Simulation summary

r²SCAN+D3(BJ)-ATM gives tetragonal Li$_3$SbS$_4$ in No. 121 an ε$_s$ of 6.5.